First-principles data

compound; system; theory; off-normal flight angle at the point of H escape [deg]; E_kin,∥(H) on clearing the surface [eV]; slab KE as H clears the surface [eV]; maximum atomic displacement in the slab as the H atom clears the surface [Å]
originally bare, Si–O–Si-bridged α-quartz SiO₂(0001) to which HCl has been added at 7.0 per nm²; recoil ejection of H from the surface, kick along the outward normal to the H atom and not to its ligands, which has 1 H-Cl bond to the surface or its ligands and lies 0.05 Å below the highest atom, 1.44 nm² cell at 0 K, one trajectory after a recoil of 6.211 eV; r2SCAN molecular dynamics; 64; 1.28; 0.15; 0.10